First-principles data

[DFT-HSE06] orthorhombic PbSn2S2Se (Cmc2_1, orthorhombic), (110) surface plane, 11.3 Å slab (remark: doubtful: the cell's symmetry or starting geometry may have kept it from a lower structure): calculated Eg^dir = 2.035 eV
[r²SCAN+D3(BJ)] Hf3Pt2S3Se7 (P3m1), neutral Hf vacancy (site 1 of 3), 45-atom cell, from the pure elements: formation enthalpy = 7.83 eV
[DFT-HSE06] rhombohedral Y4PtZn2Al (R-3m, rhombohedral), (11-20) surface plane, 7.5 Å slab: workfunction = 3.62 eV
[DD-r²SCANH] LaTaO4 (Cmc21), Te substituting for Ta, 1 in 4: calculated largest spacing between adjacent energy levels near the Fermi level = 2.046 eV, calculated energy gap between occupied and unoccupied states = 1.902 eV, total spin moment ms of the cell = 1 μB, largest single-site spin moment (m_max) = 0.190 μB
[r²SCAN+rVV10] trigonal Mn2SnF6 (P-31m, trigonal), (11-20) surface plane, 11.1 Å slab: E_vac − E_CBM = 2.41 eV
[DFT-HSE06] Sc2Sb2Se3Te3, Pb_Sb (3-fold site) in a sheet, 25% Pb-doped (remark: doubtful): workfunction = 5.38 eV
[DFT-HSE06] monoclinic Ga3Al2N2Sb3 (Cm, monoclinic), (010) surface plane, 7.7 Å slab (remark: doubtful: it includes the strain energy of another functional's geometry): surface energy γ = 0.05 J/m^2
[BLYP+D3] Ga3AlNP3 (P3m1), Zn substituting for Ga (next to 1 N), 1 in 12 (remark: doubtful: a missing or small moment may come from starting with too little spin, or none): total spin moment ms of the cell = 0.000 μB, largest single-site spin moment (m_max) = 0.000 μB
[rMGGAC] L10 CoNi, (110) surface plane, 3.4 Å slab: net magnetic moment μ = 1.39 μB per atom
[SevenNet-l3i5 (machine-learned potential)] monoclinic ScNb2O6 (P2_1/c, monoclinic), (010) surface plane, 7.1 Å slab: surface energy γ = 0.80 J/m^2
[B1WC] orthorhombic ordered La2S0.5Se2.5 (Immm, orthorhombic), neutral V_Se (site 1 of 2), 30-atom supercell (remark: doubtful: the moment doesn't fit the electron count, so bands are partly filled on this k-mesh): calculated largest spacing between adjacent energy levels near the Fermi level = 1.177 eV, calculated energy gap between occupied and unoccupied states = 0.000 eV, total spin moment ms of the cell = 1 μB, largest single-site spin moment (m_max) = 0.062 μB
[DFT-r2SCAN] V3Ni5 (Pbam): electronic DOS in a window of about ±0.4 eV centered on the Fermi energy = 0.984 states/eV per atom
[HSE06+D3(BJ)] monoclinic MoVS3Se (Pm, monoclinic), 2D slab, 1 monolayer (remark: doubtful): workfunction = 6.08 eV
[DFT-HSE06] tetragonal Y2Ir4GeSi3 (P-4m2, tetragonal), neutral Si_i, 30-atom supercell, elemental reference states (remark: doubtful: it includes the strain energy of another functional's geometry): formation enthalpy = 1.93 eV
[DFT-PBEsol] tetragonal IrCoAl2 (P4/mmm, tetragonal), (110) surface plane, 10.3 Å slab: net magnetic moment μ = 0.00 μB per atom
[DFT-PBEsol] MgZnC2N4 (P2/m): CBM effective mass = 0.60 m_0